Calculated properties

V$_{2}$AlC (space group P6$_{3}$/mmc), vacancy-assisted Zn migration, Al-site substitutional–vacancy pair, vacancy also on the Al site | r2SCAN | magnetic moment of Zn (in the lowest state) 0 μB | relaxation volume (in the lowest state) -1.2 Å³ | shortest Zn-V distance (in the lowest state) 2.73 Å | shortest Zn-Al distance (in the lowest state) 2.86 Å
ordered Mg$_{0.5}$Zn$_{0.5}$Se (space group P$\bar{4}$m2), point defect $\mathrm{P_{Mg}}$, ordered alloy, at the chemical-potential limit that minimizes the defect formation energy, μ_P = 0 eV and μ_Mg = -2.6 eV referenced to the elements | r²SCAN+rVV10 with HSE06 band edges (remark: an unsure finite-size correction; not checked against measurements) | formation energy with Fermi level at valence band top (charge +3) -0.45 eV
InGaZnO$_{4}$ (amorphous), O atom (neighbours Ga at 1.87 Å (which has 5 O), In at 1.99 Å (5 O), In at 2.17 Å (6 O); 2.56 Å from the defect) at an O vacancy (charge +2; the missing O was bonded to 2 In and 2 Ga; nearest metals In at 2.2 Å, Ga at 2.3 Å, Ga at 2.4 Å, In at 2.7 Å and Ga at 3.3 Å) | LAK on r²SCAN geometries (remark: such values missed their lab check; a learned potential made the glass) | quadrupole coupling C_Q of ¹⁷O 4.80 MHz | field-gradient asymmetry η 0.88
Ru(0001) with no preadsorbed species, band of the antisymmetric Co-C stretch of CH bonded to two C and Co (one mode per cell) at the reacting site after the step CoCp(CO)2 → Co(C5H5)(CO)* + CO*, simulation cell of 1.0 nm² | PBEsol (remark: not checked against measurements; the product may have lower forms) | infrared intensity (per cell, field normal to the surface) 0.0 km/mol
amorphous oxide of In and Zn in the atomic ratio 1:5, O atom (bonded to 1 In and 3 Zn; 2.85 Å from the defect) at an O vacancy holding two H (charge 0; as two H on metals; the missing O was bonded to 4 Zn; nearest metals Zn at 1.9 Å, Zn at 1.9 Å, Zn at 2.3 Å, Zn at 2.4 Å and Zn at 3.1 Å) | LAK on r²SCAN geometries (remark: such values missed their lab check; a learned potential made the glass) | quadrupole coupling C_Q of ¹⁷O 2.78 MHz
amorphous oxide of Ga and Zn in the atomic ratio 5:1, O atom (bonded to 3 Ga at 1.84 to 1.92 Å), pristine, quenched model 4 | r2SCAN (remark: such values missed their lab check; a learned potential made the glass) | quadrupole coupling C_Q of ¹⁷O 6.25 MHz | field-gradient asymmetry η 0.22
Si on Ti's site in a stack of amorphous Al2O3 between TiN(001) electrodes with 5.2 more O per nm², 1.0 Å from the electrode's outer plane at interface 1, at a site bonded to 5 N + 1 O, 8.6×10¹³ per cm² | LAK (remark: one site in one model; the defect moves or rebonds away from this site) | Bader charge of the Si atom 3.25 e
zinc-blende ZnSe, point defect $\mathrm{Au_{Zn}}$, total magnetization (μB): 1 for q = 0, 0 for q = -1 | HSE06 (remark: such values missed their lab check) | emission width at 0 K (electron capture at charge 0) 0.14 eV | emission width at 0 K (hole capture at charge -1) 0.13 eV
(001) slab in vacuum with 6 cation layers cleaved from bulk α-PbO$_{2}$-type GeO$_{2}$ (space group Pbcn), 4.3 × 5.3 × 4.8 Å cell setting, 2×1 lateral supercell, uptake of 2 HF per 46 Å² of each surface | r²SCAN+rVV10 (remark: not checked against measurements) | mean bond length of F bound to 1 cation (at the surface) 1.76 Å | mean Bader charge of F bound to 1 cation (at the surface) -0.72 e | mean bond length of O bound to 2 cations (at the surface) 1.80 Å | mean Bader charge of O bound to 2 cations (at the surface) -1.22 e | mean bond length of O bound to 3 cations (at the surface) 1.93 Å | mean Bader charge of O bound to 3 cations (at the surface) -1.27 e
β-Si$_{3}$N$_{4}$, $\mathrm{Ge_{Si}}$-$\mathrm{Hf_{Si}}$, charge -1, spin 1/2, about C1 symmetry, nucleus: Si with 4 N at 1.65 to 1.74 Å, 3.09 Å from the atom with the most spin | r²SCAN on HSE06 geometries (remark: this charge is never the stable one) | net spin on the atom (in its Voronoi cell) 0.014 electrons
the gas-phase protolysis WH2Cp2 + CH3CH(CH3)OH → WH(CH3CH(CH3)O)Cp2 + H2 | r²SCAN-D4//ωB97X-D3(BJ) (remark: the same calculation in ωB97M-V missed its lab check on activation energies) | activation enthalpy at 298 K (from separated reactants, singlet path) 205.5 kJ/mol
Ge:Cd (Fd-3m, 3.12 at.% substitutional, N_Cd = 1.4×10²¹ cm⁻³), periodically repeated neutral dopants, lattice constants fixed at the undoped r2SCAN values, no SOC, L-point conduction band edge | r2SCAN (remark: not checked against measurements) | Fermi level below the valence band edge (undoped host with as many holes in jellium) 0.723 eV